Simulation summary

HISS gives a defect pair of Si substituting for Hf and W substituting for Hf (Si_{Hf}–W_{Hf}) in baddeleyite-type hafnium oxide (spin state with total moment 0 μB for defect charge +2 and 1 μB for defect charge +1) (remark: the host also self-traps holes; such values missed their lab check) an E_em^vert (h⁺ capture, initial q = +1) of 2.53 eV and a vertical photoionisation energy for hole release from charge state +2 of 4.53 eV.
HSE predicts that N on O's site next to interstitial F in alpha-quartz SiO2 (P3221) (net spin 1 μB at charge -1 and 0 μB at charge -2) (remark: it has rearranged away from the named sites; the pair isn't bound at some charges; such energies were too low in their lab check) has a vertical emission energy for radiative capture of an electron by the defect in charge state -1 of 0.63 eV, a vertical photoionization energy for electron emission from charge state -2 of 4.68 eV, an E_em^vert (h⁺ capture, initial q = -2) of 3.15 eV and a vertical photoionisation energy for hole release from charge state -1 of 7.19 eV.